First-principles data

formula; symmetry; theory; theoretical E_gap [eV]
Mo-Cu-Al compound Mo2CuAl3; P63/mmc; r²SCAN; 0.0